coloradoite (HgTe), Sb_Hg center, 6.25% Sb | r²SCAN-L (remark: doubtful: the k-mesh, or the interpolation on it, may be too coarse) | reflectance at 589 nm: 36.09 % | refractive index at 589 nm: 3.245 | extinction coefficient at 589 nm: 1.513
Al5P2As2Sb [Cm], Te_P center (site 1 of 2), 1 in 10 | DFT-PBEsol | computed widest gap near the Fermi level: 0.789 eV | computed gap between filled and empty levels: 0.000 eV
ZnMg5 (11-20) surface [P-6m2], 4.7 Å film | r²SCAN+D3(BJ) | work function: 3.64 eV
Ag2CaS2 (11-20) surface [P-3m1], 10.3 Å film | hybrid DFT (HSE06) | computed band gap: 1.94 eV
ordered Sn0.6Si0.1Ge0.3 [R3m] | DFT (r2SCAN) | energy of mixing from Sn3Ge2 and Sn3Si2 in the R3m structure: -0.491 meV/atom
La3LuCo2Sn5 [Cm] | PET-OMat-S (machine-learned potential) | transverse speed of sound in a polycrystal: 1.961 km/s | elastic Debye temperature: 221.8 K
Gd2S3 (001) surface [Pnma], 22.6 Å film | DFT (r2SCAN) | largest spin moment on one atom: 6.787 μB
PbRu17B18 [R3m] | DFT (r2SCAN) | lattice constant a: 8.736 Å | lattice constant c: 16.97 Å
ZrOTe [P4/nmm], sheet, 2 layers | rVV10 | computed smallest direct gap: 0.911 eV
VTa4HfC4 [R-3m], neutral Vac_V center, 40-atom cell, from the pure elements | DFT (r2SCAN) | defect formation energy: 4.80 eV
Ir2O2F3, (001) slab, about 11 Å thick (on the ordered crystal's own axes), with Br for the outermost F | hybrid DFT (HSE06) | net moment: 0.14 μB per atom
RbKCd2P2 [P-3m1] | hybrid DFT (HSE06) | lattice constant a: 4.413 Å | lattice constant c: 10.43 Å | density: 3.884 g/cm³ | mean distance to the nearest neighbour: 2.912 Å | mean distance from P to its 3 nearest neighbours: 2.548 Å